First-principles data

* C7Hf6Nb (R-3m, #166), Va_C[0] defect (site 4 of 4), 42-atom supercell, referenced to the pure elements: DFT-PBEsol formation energy 1.2 eV
* Ge3Pt2SiTi4 (Amm2, #38): DFT-PBEsol density of states N(E) averaged over approximately E_F ± 0.4 eV 0.667 states/eV per atom, Hill-averaged shear modulus G_H 87.09 GPa, modulus of elasticity (Hill average) 222.7 GPa, ω_max(Γ) of the simulation cell 406.0 cm-1, energy of mixing ΔE_mix (reference states: Ti2PtSi2 and Ti2PtGe2, both in space group P4/mbm) 0.754 meV/atom, ν (Hill average) 0.279
* Co2InU2 (P4/mbm, #127), (100) facet, film thickness 7.3 Å: DFT-PBEsol average nearest-neighbour interatomic distance 2.535 angstrom, separation of the film's two opposite outermost atomic planes 5.804 angstrom, min. internuclear distance 2.438 angstrom
* AsB5P2Sb2 (Imm2, #44), (010) facet, film thickness 3.4 Å: r²SCAN+SOC ionization energy 5.3 eV
* Ag3ScZn8 (P3m1, #156): hybrid DFT (HSE06) calculated band-gap energy 0.0 eV
* BaSrGe3 (Cmcm): r²SCAN+D3(BJ)-ATM density of states N(E) averaged over approximately E_F ± 0.2 eV 0.500 states/eV per atom
* F6RaSr2 (I4/mmm, #139): HSE12 calculated minimum direct band gap 8.826 eV
* GeS2Sc3, film with its surfaces parallel to the (001) planes, thickness ≈ 11 Å, indexed as {110} in the underlying cubic cell, Y substituted for the outermost Sc: hybrid DFT (HSE06) density of states N(E) averaged over approximately E_F ± 0.2 eV 0.341 states/eV per atom